First-principles data

1. zinc-blende AlP [F-43m], +0.5% biaxial strain in the (001) plane: PBE+D3 direction-averaged hole mass m_h (harmonic mean) 0.350 m₀, strain-induced change in total energy 0.399 meV per atom, mean in-plane normal stress in the tension-positive convention 0.623 GPa
2. C1 Mo1 Nb1 Si1 [P3m1, #156]: MACE-MPA-0 (machine-learned potential) (remark: without LO-TO splitting) highest Γ-point phonon frequency 445 cm-1
3. Al1 Ru1 Ta1 Ti1 [P4mm, #99]: r2SCAN meta-GGA DOS near E_F (about ±0.2 eV) 1.067 states/eV per atom, mean carrier speed at the Fermi energy 2.625 10⁵ m/s, Voigt–Reuss–Hill shear modulus 63.36 GPa, Young's modulus E in the Hill approximation 167.8 GPa, stiffness matrix element C11 324.1 GPa, stiffness matrix element C12 87.99 GPa
4. cubic mercuric fluoride: optB88-vdW ν_VRH 0.436, v_L (polycrystal) 3.437 km s⁻¹, transverse wave speed c_T in a polycrystalline solid 1.160 km s⁻¹, elastic-constant Debye temperature T_D 160.2 K